Simulation summary

Q: What does r²SCAN give for Zr on the La site in orthorhombic In8IrLa2 (Cmmm) (1/6 substitution)?
A: The a-axis lattice constant is 6.632 angstrom, the cell length b is 6.666 angstrom, the c-axis lattice parameter is 12.28 angstrom, the ⟨d⟩ from the doped site to its 13 NNs is 3.275 angstrom and the lattice volume change on a per-atom basis is -2.239 %.

Task: estimate the r²SCAN result for BaAg2GaGe (P4/nmm).
Answer: D(E) averaged from about 0.4 eV below to about 0.4 eV above E_F 0.517 states/eV per atom